{"formula": "Sc2GeTe", "sg": "R3m", "xc": "HSE06 hybrid DFT", "N(E) within ~0.2 eV of E_F [states/eV per atom]": 0.135}
{"formula": "Sc₄IrNi₂", "sg": "R3̄m, #166", "xc": "DFT-LDA", "N(E) within ~0.2 eV of E_F [states/eV per atom]": 0.531}